- the reaction Nb(CH3)3Cl2* → Nb(CH2)(CH3)2Cl2* + H* on Si-terminated NbSi2(10-12) precovered with 13.7 Si per nm², 1.53 nm² cell: harmonic transition-state theory on RPBE//rev-vdW-DF2 (remark: an adsorbed state may be short-lived; a ligand has nearly left the adsorbed molecule; the layer has a lower arrangement that the search missed; may be too fast, as any rise to the separated fragments isn't counted; the reactant is unbound in this method, so this means little) log10 of the rate constant of the forward reaction in s⁻¹ at 200 °C 2.9, log10 of the rate constant of the forward reaction in s⁻¹ at 300 °C 4.7, log10 of the rate constant of the forward reaction in s⁻¹ at 400 °C 5.9
- Co (P63/mmc, #194), unsupported (11-20) film with a thickness of 1.1 nm, made, thickness of 9 atomic planes: r2SCAN on rescaled PBEsol geometries (remark: not checked against measurements) excess energy with respect to bulk at 0 K 0.290 eV per atom, excess energy per unit nominal surface area at 0 K 2.44 J/m2